Simulation summary

| Crystal | Symmetry | System | Theory | Result |
|---|---|---|---|---|
| hexagonal Gd2O2S | P-3m1 | +2.25% biaxial strain in the (11-20) plane, other dimensions held | DFT (PBEsol) | average nearest-neighbor distance 2.428 angstrom; min. Gd–1NN distance 2.304 angstrom; maximum first-shell Gd–neighbour separation r_max 2.328 angstrom |
| cesium uranyl chloride (Cs2UO2Cl4) | C2/m | ε_biax = +4.5% in the (010) plane, all other strains zero | DFT (r2SCAN) | average nearest-neighbor distance 2.575 angstrom; min. Cs–1NN distance 3.537 angstrom; maximum first-shell Cs–neighbour separation r_max 3.938 angstrom |
| Co5Cu | Cmmm | ε_biax = +2.25% in the (100) plane, all other strains zero | DFT (r2SCAN) | average nearest-neighbor distance 2.472 angstrom; min. Co–1NN distance 2.436 angstrom; maximum first-shell Co–neighbour separation r_max 2.584 angstrom |
| BrLaNiO6 | P312 | constrained to the LaNiO6I lattice | hybrid DFT (HSE06) | average nearest-neighbor distance 1.901 angstrom; average distance from the Br site to its 6 nearest neighbors 1.791 angstrom |